Simulation summary

CH3C(C)NC(CH3)NC(CH2)CH2 adsorbed on Cu(111) by rev-vdW-DF2 (remark: this method missed its lab check) -> formation energy E_f with respect to gaseous CH4, NH3 and H2 10.43 eV
CCHC(O)CHC adsorbate on Ru(0001) by rev-vdW-DF2 (remark: this method missed its lab check) -> formation energy E_f with respect to gaseous CH4, H2O and H2 4.78 eV
Al(C2H5)2* on Al/Rh-terminated RhAl(110) by rev-vdW-DF2 (remark: this method missed its lab check) -> formation energy referenced to solid Al and gas-phase CH4 and H2 1.27 eV
an O vacancy holding two H in amorphous In-Ga-Zn oxide (In:Ga:Zn = 3:2:1), mean over sites, Fermi level at the conduction band minimum, against ½O2 and ½H2 by r2SCAN (remark: a learned potential made the glass; not checked against measurements) -> ΔEf (charge +2) 2.28 eV, ΔEf (charge 0) 4.03 eV
chlorine interstitial (Cl_i) in a-In-Ga-Zn-O with In:Ga:Zn = 3:1:1, vs. ½Cl2, Fermi level set to the CB edge, relaxed site structure for q = -1: twofold-coordinated chloride, r(Cl–In) = 2.62 Å and 2.80 Å by HSE06 (relaxed in HSE06) (remark: a learned potential made the glass; not checked against measurements; one site in one model) -> ΔEf (charge -1) -0.39 eV
an interstitial N2 molecule in amorphous In-Ga-Zn oxide (In:Ga:Zn = 3:1:2), at a site beside a void where it rests at charge 0 as an N2 molecule, with N bonded to no metal, and N bonded to In at 2.47 Å, Fermi level at the conduction band minimum, against N2 gas by HISS (remark: a learned potential made the glass; not checked against measurements; without dispersion; one site in one model) -> ΔEf (charge 0) 2.34 eV
adsorbed AlH(acac) on the mixed Al/Sc-terminated Al3Sc(111) surface, acac: acetylacetonate by r2SCAN+rVV10//rev-vdW-DF2 (remark: the same calculation in rev-vdW-DF2 missed its lab check) -> formation energy taking Al(s), CH4(g), H2O(g) and H2(g) as the reference states 3.22 eV
NH adspecies on the Si termination of tetragonal MoSi2(112) by rev-vdW-DF2 (remark: this method missed its lab check) -> E_f (vs. NH3(g), H2(g)) -0.60 eV
SiCH3 adspecies on the Si-terminated (011) surface of IrSi (cell axes b < a < c) by optB88-vdW//rev-vdW-DF2 (remark: the same calculation in rev-vdW-DF2 missed its lab check) -> formation energy E_f with respect to gaseous CH4, SiH4 and H2 -0.75 eV
H interstitial near the Si3N4–Si(001) interface, 0.2 Å into the Si from interface 2, bonded to 1 N at charge +1, bonded to 1 Si at charge -1, Fermi level at the VBM of Si, against H2 molecules by HISS (remark: one site in one model; its depth differs with its charge; not checked against measurements) -> ΔEf, charge state +1 -1.72 eV
nitrogen incorporated in place of oxygen in a low-density amorphous InGaZnO4 network (mass density 5.24 g/cm³), site: O, original coordination: 2 Ga (1.86, 1.88 Å) + 1 Zn (2.04 Å), Fermi level: CBM, reference states: ½N2 and ½O2 by DD-PBE0 (remark: a learned potential made the glass; not checked against measurements, and a related check on crystals missed; a single hole may be bound too weakly; one site in one model) -> ΔEf (charge 0) 4.35 eV
Si(CH3)2 adsorbate on W(110) by r2SCAN+rVV10//rev-vdW-DF2 (remark: the same calculation in rev-vdW-DF2 missed its lab check) -> formation energy E_f with respect to gaseous CH4, SiH4 and H2 -0.98 eV